Computed values

r²SCAN+rVV10 shifted to the HSE06 gap predicts that Rb2SnBr4 (space group Cmmm) has a RI at 589 nm (along a) of 1.83, a nb(589 nm) of 1.86 and a refractive index nc at 589 nm of 1.89.
r²SCAN shifted to the HSE06 gap + spin-orbit coupling gives BiN2F3 (space group P21/m) a principal index of refraction at λ = 589 nm with vibration direction 21° from c of 1.56, a nb(589 nm) of 1.61 and a n (λ = 589 nm, E at 17° to a) of 1.72.